DFT results

- LaCu3Cr4O12 (Im-3): r2SCAN+U CBM effective mass 4.20 m₀
- C9H14N4NiS4 (P-1): r2SCAN+rVV10 CBM effective mass 10.00 m₀
- Cm2Se2S (Cmcm): r2SCAN+rVV10 CBM effective mass 0.50 m₀
- AgZn(SeO4)2 (C2/m): DFT (r2SCAN) CBM effective mass 3.90 m₀
- Mn2RhI6 (C2/m): r2SCAN+U+rVV10 CBM effective mass 5.30 m₀
- Rb(NH3)2Cl (Ibam): r2SCAN+rVV10 CBM effective mass 0.43 m₀
- LiTlZnF4 (P21/m): DFT (r2SCAN) CBM effective mass 0.70 m₀
- FeUI6 (C2/m): r2SCAN+U+rVV10 CBM effective mass 26.00 m₀
- La2SF4 (R-3m): DFT (r2SCAN) CBM effective mass 4.20 m₀
- SrIrF6 (R-3): DFT (r2SCAN) CBM effective mass 17.00 m₀
- (H3O)(H2)Cl·2H2O (Cc): r2SCAN+rVV10 CBM effective mass 1.10 m₀
- CsRbBeBr4 (P21/m): r2SCAN+rVV10 CBM effective mass 0.35 m₀
- K2TiTeO6 (R3): DFT (r2SCAN) CBM effective mass 1.10 m₀
- cubic perovskite AgNiF3 (Pm-3m): r2SCAN+U CBM effective mass 0.47 m₀
- CsCeTeSe (P-3m1): r2SCAN+rVV10 CBM effective mass 20.00 m₀
- HoCuS2 (Pnma): DFT (r2SCAN) CBM effective mass 0.80 m₀